Task: estimate the HSE06 on r2SCAN geometries result for a Zn atom (bonded to 6 O; to 5 O without the defect; 3.22 Å from the defect) at an O vacancy holding one H (charge +1; as H on metal; the missing O was bonded to 1 In, 1 Ga and 2 Zn; nearest metals Ga at 1.9 Å, Zn at 2.3 Å, Zn at 2.4 Å, In at 2.5 Å and Zn at 3.2 Å) in am-InGaZnO4 (remark: such values missed their lab check; a learned potential made the glass).
Answer: ⁶⁷Zn NQCC (C_Q) -11.2 MHz

Task: estimate the r²SCAN result for a Zn atom (bonded to 4 O; 2.95 Å from the defect) at interstitial H (charge -1; as a hydroxyl; nearest metals Zn at 2.6 Å, In at 2.7 Å, In at 2.8 Å, Zn at 2.9 Å and Zn at 2.9 Å) in amorphous In-Zn-O with In:Zn = 1:3 (remark: such values missed their lab check; a learned potential made the glass; it may ionize in a larger cell; metals trap two of the electrons, and in HSE06 such forms are almost never as stable as charge +1).
Answer: ⁶⁷Zn NQCC (C_Q) -27.9 MHz and ηQ 0.35

Task: estimate the HSE06 on r2SCAN geometries result for a Zn atom (bonded to 4 O; 3.39 Å from the defect) at interstitial H (charge +1; as a hydroxyl; nearest metals Zn at 2.3 Å, Zn at 2.4 Å, Zn at 2.5 Å, Zn at 2.6 Å and In at 2.7 Å) in amorphous In-Ga-Zn oxide (In:Ga:Zn = 1:1:4) (remark: such values missed their lab check; a learned potential made the glass).
Answer: ⁶⁷Zn NQCC (C_Q) 19.7 MHz

Q: What does r²SCAN give for a Zn atom (bonded to 4 O; 3.69 Å from the defect) at an O vacancy holding one H (charge -1; as H on metal; the missing O was bonded to 1 In, 1 Ga and 1 Zn; nearest metals Ga at 1.8 Å, Zn at 2.1 Å, In at 2.7 Å, In at 3.0 Å and Zn at 3.0 Å) in amorphous mixed oxide of indium, gallium and zinc in the atomic proportions 5:1:6 (remark: such values missed their lab check; a learned potential made the glass; it may ionize in a larger cell; metals trap two of the electrons, and in HSE06 such forms are almost never as stable as charge +1; includes a lasting rearrangement of the glass)?
A: The ⁶⁷Zn NQCC (C_Q) is 37.5 MHz and the ηQ is 0.47.